{"formula": "gas-phase dissociative ionization e⁻ + InF3(NHMe2) → InF2(NHMe2)⁺ + F + 2 e⁻", "xc": "PBE0-D3(BJ)//ωB97X-D3(BJ)", "remark": "not checked against measurements", "thermochemical threshold energy at 0 K [eV]": 11.89}
{"formula": "gas-phase dissociative electron attachment e⁻ + BMe2(OCH2CF3) → BMe2⁻ + OCH2CF3", "xc": "ωB97M-V//ωB97X-D3(BJ)", "remark": "not checked against measurements", "thermochemical threshold energy at 0 K [eV]": 5.89}
{"formula": "the gas-phase dissociative electron attachment e⁻ + AlCl2(NEt2) → AlCl(NEt2) + Cl⁻", "xc": "PBE0-D3(BJ)//ωB97X-D3(BJ)", "remark": "not checked against measurements", "thermochemical threshold energy at 0 K [eV]": 1.44}
{"formula": "gas-phase ion-pair formation e⁻ + BH2Ph → BHPh⁺ + H⁻ + e⁻", "xc": "PBE0-D3(BJ)//ωB97X-D3(BJ)", "remark": "not checked against measurements", "thermochemical threshold energy at 0 K [eV]": 10.28}
{"formula": "dissociative electron attachment to gas-phase MoCl₅ yielding MoCl₄⁻ + Cl", "xc": "B2GP-PLYP-D3(BJ)//ωB97X-D3(BJ)", "remark": "not checked against measurements", "thermochemical threshold energy at 0 K [eV]": -0.65}
{"formula": "the gas-phase dissociative ionization e⁻ + AlFCl2 → AlFCl⁺ + Cl + 2 e⁻", "xc": "PBE0-D3(BJ)//ωB97X-D3(BJ)", "remark": "not checked against measurements", "thermochemical threshold energy at 0 K [eV]": 13.15}
{"formula": "dissociative electron attachment to gas-phase MoO₂ClI yielding MoO₂Cl⁻ + I", "xc": "r2SCAN-D4//ωB97X-D3(BJ)", "remark": "not checked against measurements; a ground state's spin is unsure", "thermochemical threshold energy at 0 K [eV]": 0.70}
{"formula": "dissociative electron ionisation of isolated TiCl(NH₂)₂ (products: TiCl(NH₂), NH₂⁺, 2 e⁻)", "xc": "ωB97M-V//ωB97X-D3(BJ)", "remark": "not checked against measurements", "thermochemical threshold energy at 0 K [eV]": 15.08}
{"formula": "gas-phase dissociative ionization e⁻ + Cu(hfac)(vtms) → Cu(vtms)⁺ (rearranged) + hfac + 2 e⁻", "case": "hfac: hexafluoroacetylacetonato, vtms: vinyltrimethylsilane", "xc": "B2GP-PLYP-D3(BJ)//ωB97X-D3(BJ)", "remark": "not checked against measurements", "thermochemical threshold energy at 0 K [eV]": 10.91}
{"formula": "gas-phase dissociative electron attachment e⁻ + Ta(tBu)F4 → Ta(tBu)F3⁻ + F", "xc": "r2SCAN-D4//ωB97X-D3(BJ)", "remark": "not checked against measurements", "thermochemical threshold energy at 0 K [eV]": 5.27}
{"formula": "the gas-phase dissociative ionization e⁻ + Ti(OMe)3(SMe) → Ti(OMe)2(SMe)⁺ + OCH3 + 2 e⁻", "xc": "PBE0-D3(BJ)//ωB97X-D3(BJ)", "remark": "not checked against measurements", "thermochemical threshold energy at 0 K [eV]": 10.62}
{"formula": "dissociative electron attachment to gas-phase GeH₃(CF₃) yielding GeH₂(CF₃)⁻ + H", "xc": "ωB97M-V//ωB97X-D3(BJ)", "remark": "not checked against measurements", "thermochemical threshold energy at 0 K [eV]": 1.13}